Simulation summary

Calculations on cubic BN (F-43m) with O on 1.56% of the N sites (1.3×10²¹ cm⁻³) (periodic array of neutral dopants, at the undoped r2SCAN lattice, no spin-orbit coupling) with TASK on r²SCAN geometries (remark: not checked against measurements) yield an unfolded spectral weight at the Fermi wave vector k$_{F}$ of 70 %, a projection of the band onto O atoms at the Fermi surface of 5.5 % and a projection of the pristine host band onto the atom the dopant replaces, at the Fermi surface of 0.6 %.
Calculations on 2H-WSe$_{2}$:P (P63/mmc, [P] = 3.2×10²⁰ cm⁻³, 1% of Se sites) (neutral dopants periodically arranged in the layered bulk, cell fixed to the undoped r2SCAN+rVV10 one, spin-orbit interaction omitted) with LAK on r²SCAN+rVV10 geometries (remark: not checked against measurements) yield an unfolded spectral weight at the Fermi wave vector k$_{F}$ of 69 %, a projection of the band onto P atoms at the Fermi surface of 6.3 % and a projection of the pristine host band onto the atom the dopant replaces, at the Fermi surface of 0.3 %.
Calculations on Tl-substituted Si$_{3}$Ge (P-4m2, 12.5% of the Ge sublattice, dopant concentration 1.5×10²¹ cm⁻³) (chemically ordered alloy, periodic neutral impurities, r2SCAN lattice of the undoped host, spin-orbit coupling neglected) with DFT-r2SCAN (remark: not checked against measurements) yield an unfolded spectral weight at the Fermi wave vector k$_{F}$ of 61 %, a projection of the band onto Tl atoms at the Fermi surface of 13 % and a projection of the pristine host band onto the atom the dopant replaces, at the Fermi surface of 4.2 %.
With DFT-r2SCAN, we obtain for ZnTe (F-43m) with Cu on 6.25% of the Zn sites (1.1×10²¹ cm⁻³) (periodic array of neutral dopants, at the undoped r2SCAN+rVV10 lattice, no spin-orbit coupling) (remark: not checked against measurements) an unfolded spectral weight at the Fermi wave vector k$_{F}$ of 67 %, a projection of the band onto Cu atoms at the Fermi surface of 19 % and a projection of the pristine host band onto the atom the dopant replaces, at the Fermi surface of 1.1 %.